Simulation summary

Calculations on a substrate-free Hf0.5Zr0.5O2 film 6 cation layers thick, cut parallel to the (001) plane of the monoclinic P21/c crystal (interleaved Hf and Zr planes, top and bottom surfaces each with 3 H2O adsorbed per 27 Å² cell) with r2SCAN+rVV10 (remark: not checked against measurements) yield a surface excess stress parallel to the cell edge of length 5.11 Å (positive values indicate tension) of -0.12 N/m, a transverse surface stress (90° to the 5.11 Å cell axis, tensile > 0) of -2.26 N/m and a surface shear stress magnitude along the 5.11 Å cell vector of 0.10 N/m.